Computed values

According to r2SCAN on r2SCAN+rVV10 geometries, an F atom (bonded to 2 Hf of the surface; F-surface Hf 2.11 to 2.12 Å) of reacted hexafluorobutadiene (split into C4F4 (on Hf and O) and 2 × F (on Hf)) on clean (001)-oriented monoclinic HfO$_{2}$ surface (coverage 0.95 per nm²) (remark: the surface is metastable, as it has a lower form; other products may be lower) has a ground-state q$_{Bader}$(F) of -0.76 e, a QTAIM charge of F in the presence of the core hole, including the hole's charge of -0.02 e and a ΔN$_{Bader}$ of the adsorbate (core-hole state minus ground state, overestimates charge transfer) of 0.18.